First-principles data

When a Cl atom (bonded to Ga, and to Hf of the surface; one of 2 alike) of intact adsorbed GaCl3 on hydroxylated m-HfO$_{2}$($\bar{1}$11) with terminal and bridging OH coverages of 2.3 and 2.3 nm⁻² (coverage 0.76 per nm²) is calculated with r2SCAN ΔSCF on r2SCAN+rVV10 geometries (remark: its lab check passed, but had no case like this), the core-level Cl 2p3/2 binding energy (from the vacuum level of the adsorbate-free surface, calibrated to one measured line) is 204.32 eV.